Simulation summary

Within RPBE at r2SCAN's lattice, the Au_Si–Hᵢ center in silicon (Si) (charge state 0, Cs symmetry) (remark: the ground state's spin is unsure) is found to have a bond length H-Si (at the defect, 64-site cell, one k-point) of 1.695 Å.
A vacancy of C next to interstitial H in 4H-SiC (P63mc) (4H polytype, charge +3, C1 but nearly Cs symmetry) was studied in r2SCAN meta-GGA, where its bond length H-Si (the shortest at the defect) equals 1.767 Å and its net spin moment equals 0 μB.
Within PBEsol at r2SCAN's lattice, the V_O–Hᵢ center in sinoite (disilicon dinitride oxide) (C1-symmetric defect with net charge -1) is found to have a bond length H-Si (at the defect) of 1.573 Å.